DFT results

HSE06-D3(BJ)//r2SCAN+rVV10 predicts that the reaction Mo(CO)6 → Mo(CO)5* + CO at a full inhibitor layer of (dimethylamino)dimethyl(octyl)silane (bound by SiMe2(nOct)(NMe2) + H* → SiC10H23* + C2H7N; 2.8 per nm²) on amorphous SiO2 with 4.1 OH per nm² (1.45 nm² cell) (remark: not checked against measurements; a higher saddle may lie on the way; an unconfirmed saddle; one patch of a glass that a learned potential made; the slab has a lower form) has a TS energy relative to separated reactants of 2.24 eV, an activation barrier relative to the adsorbed state of 3.03 eV and a ΔE‡ shift of the TS level by the inhibitor (inhibited − uninhibited, best site on each) of 1.98 eV.

ωB97M-V//r2SCAN+rVV10 gives the reaction O-[C3H9Si]* + InCp → O-In* + [C3H9Si]C5H5 (InCp = (cyclopentadienyl)indium) at a full inhibitor layer of (dimethylamino)trimethylsilane (bound by SiMe3(NMe2) + H* → SiC3H9* + C2H7N; 2.7 per nm²) on amorphous Al2O3 with 7.2 OH/nm² (1.11 nm² cell) (remark: not checked against measurements; an unconfirmed saddle; one patch of a glass that a learned potential made; the slab has a lower form) a TS energy relative to separated reactants of 1.78 eV and an activation barrier relative to the adsorbed state of 2.52 eV.